Calculated properties

| formula | functional | remark | result |
|---|---|---|---|
| H in the Al matrix with 10000 ppm Sc solute at a temperature of 105 °C | VASP (PBEsol) | - | binding energy to the trapping centre 0.288 eV; log₁₀ of the permeability Φ in mol/(m·s·Pa^0.5) -17.47 |
| H in W with 10 ppm Hf at 295 °C | GGA-PBE | - | binding energy to the trapping centre 0.239 eV |
| H in the Mo matrix with 10 ppm Ti solute at a temperature of 50 °C | Our DFT code (LDA) | - | binding energy to the trapping centre 0.215 eV; log₁₀ of the permeability Φ in mol/(m·s·Pa^0.5) -15.12 |
| H in Rh containing 100 ppm Pd at 135 °C and +1.5 GPa | GGA-PBE | positive pressure is hydrostatic tension | binding energy to the trapping centre 0.0289 eV |